First-principles data

net reaction WBr5(g) + 5SiH(CH3)3(g) = W(s) + 5SiBr(CH3)3(g) + (5/2)H2(g); CCSD(T) with measured sublimation enthalpies; heat of reaction at 298 K (ΔH): -4.87 eV